Simulation summary

Y2NiIr3Ga4 [P-4m2] by r²SCAN => ε′(633 nm) -2.7, imaginary part of the relative permittivity at 633 nm 18
SrGeOS [Pbcm] by r²SCAN => occupation n_3p per S atom 5.1, centroid of the occupied S 3p PDOS (E_VBM = 0) -1.59 eV
Na2LaPuO6 [P21/c] by HSE06 => calculated bandgap 3.33 eV
Li3CeU2Se6 [C2/m] by r²SCAN => net magnetic moment μ 0.00 Bohr magnetons per atom
Co2Ti3P6TeO24 [R3] by r2SCAN+U shifted to the HSE06 gap => ordinary-ray index of refraction at a wavelength of 589 nm 1.85, refractive index n in the crystallographic c direction at λ = 589 nm 0.46
MgMn4S8 [R-3m] by r²SCAN => unscreened plasma frequency 1.59 eV, Fermi velocity v_F (rms) 2.84 ×10⁵ m/s, electrical resistivity times electron MFP 56.6 ×10⁻¹⁶ Ω m², lowest plasma frequency ω_p 1.05 eV, ħω_p (max) 1.80 eV, figure of merit ρλ along the optimal transport axis 45.0 ×10⁻¹⁶ Ω m²
VCuZn2 [P4/mmm] by r²SCAN => D(E_F) 0.32 per eV per atom
MgSn(SO4)2 [C2/m] by r2SCAN shifted to the HSE06 gap => index of refraction at 9° to the a-axis for a wavelength of 589 nm 1.77, refractive index along the b axis at 589 nm 1.77, refractive index at 589 nm for light polarized nearly perpendicular to the ab plane 1.79
WFeRu2 [P4/mmm] by r²SCAN => ħω_p (intraband, unscreened) 4.92 eV, minimum unscreened plasma energy over polarizations 4.53 eV, lowest plasmon energy 10.09 eV, solar absorptance α_s (opaque) 33 %, luminous transmittance of a 10 nm thick film 9 %, spectral width of the hyperbolic regime 0.00 eV
KVP4O12 [C2/m] by r2SCAN+U => occupation n_2p per O atom 4.9, centroid of the occupied O 2p PDOS (E_VBM = 0) -4.54 eV
La6PtAg5 [Cmmm] by r²SCAN => position of the reflectivity dip 600 nm, reflectance R(λ_dip) 48 %
K3Mg2NiF9 [P-3m1] by r2SCAN+U => conduction-band effective mass 27.00 m₀
LiAsF6·H2O [Imma] by r2SCAN+SOC => VB spin splitting 0.00 meV, VB spin-splitting coefficient α 0.00 eV Å, spin-orbit-induced spin splitting in the conduction band 0.00 meV, spin-splitting parameter α of the conduction band 0.00 eV Å
Zr5Al [P-62m] by r²SCAN => reflectivity at 450 nm 56 %, reflectivity at 550 nm 59 %, reflectivity at 633 nm 64 %, reflectivity at 650 nm 64 %
Fe5B2 [Cmmm] by r²SCAN => average Bader volume of Fe 10.7 Å^3, average Bader volume of B 7.3 Å^3
Sc5Mg4Ag [P4/mmm] by r²SCAN => ε′(633 nm) -3.3, imaginary part of the relative permittivity at 633 nm 17
YThPd2 [Amm2] by r²SCAN => DOS at E_F with SOC 0.86 per eV per atom
Sr3Th2NpN6 [C2/m] by r2SCAN shifted to the HSE06 gap => RI (long-wavelength limit) 2.67, electronic part of the relative permittivity (ε_el) 7.11, index of refraction at 589 nm 2.56, long-wavelength birefringence 0.190, double refraction for 589 nm light 0.111, direct absorption edge (α = 1 μm⁻¹) 1.28 eV
Ba3SrPt8 [R3m] by r²SCAN => Ba 5d PDOS at E_F (states/eV/Ba atom) 0.30, Sr 4d PDOS at E_F (states/eV/Sr atom) 0.19, Pt 5d PDOS at E_F (states/eV/Pt atom) 0.46
BaCaAg2In2 [P-3m1] by r²SCAN => occupation n_5p per In atom 2.9, band center ε_5p − E_F of occupied In states -1.56 eV
Na2GeBr4 [Pbam] by r2SCAN+rVV10 => effective hole mass parallel to b 1.0 m₀, hole mass parallel to the c-axis 1.8 m₀, hole eff. mass (a direction) 2.8 m₀
rock-salt SrSe [Fm-3m] by r2SCAN+rVV10 => ratio of bulk to shear moduli (K/G) 1.51, P-wave velocity V_P 4.40 km s⁻¹, shear wave velocity 2.61 km s⁻¹, average acoustic velocity 2.89 km s⁻¹, characteristic Debye temperature Θ 275 K, minimal lattice thermal conductivity (k_min) 0.55 W/(m·K)
ScMgAg2 [Fm-3m] by r²SCAN => optical absorption per unit volume of a small spherical particle in water between 400 and 700 nm 32 μm²/μm³, optical absorption per unit volume of a small spherical particle in water between 700 and 1350 nm 6.0 μm²/μm³
Y3IrAl3Ge2 [P-62m] by r²SCAN (remark: metallic, and in good metals electrons carry most of the heat) => ratio of bulk to shear moduli (K/G) 1.38, P-wave velocity V_P 5.61 km s⁻¹, shear wave velocity 3.41 km s⁻¹, average acoustic velocity 3.76 km s⁻¹, characteristic Debye temperature Θ 415 K, minimal lattice thermal conductivity (k_min) 0.95 W/(m·K)
Sc3GaCN [P-3m1] by r²SCAN => electric field gradient V_zz at N 0.10 ×10²¹ V/m², asymmetry parameter of the electric field gradient at N 0.00, abs(C_Q) for N 0.052 MHz, N NQR frequency ν_NQR (highest line) 0.039 MHz
Ba2SeS [R3m] by r2SCAN+rVV10 => calculated minimum direct energy gap 2.63 eV
CaMgAu2Zn [I-4m2] by r²SCAN => stiffness coefficient c11 73.9 GPa, stiffness coefficient c12 62.8 GPa, stiffness coefficient c13 62.7 GPa, stiffness coefficient c33 123 GPa, stiffness coefficient c44 23.1 GPa, stiffness coefficient c66 28.4 GPa
chalcopyrite Ga2AsP [I-42d] by r2SCAN shifted to the HSE06 gap => RI (long-wavelength limit) 3.11, electronic part of the relative permittivity (ε_el) 9.66, index of refraction at 589 nm 3.56, long-wavelength birefringence 0.003, double refraction for 589 nm light 0.006, direct absorption edge (α = 1 μm⁻¹) 2.11 eV
NaTl2GaBr4 [P2/m] by r2SCAN+rVV10 => ΔH_f -1.02 eV atom⁻¹
LaSc7 [Fm-3m] by r²SCAN => La 5d PDOS at E_F (states/eV/La atom) 0.79, La 4f PDOS at E_F (states/eV/La atom) 0.28, Sc 3d PDOS at E_F (states/eV/Sc atom) 1.28
CaLaPt2 [Fm-3m] by r²SCAN => DOS at E_F with SOC 0.45 per eV per atom, cohesive energy including spin-orbit coupling 5.09 eV atom⁻¹
Y3Co3In [Cmcm] by r²SCAN => D(E_F) 0.64 per eV per atom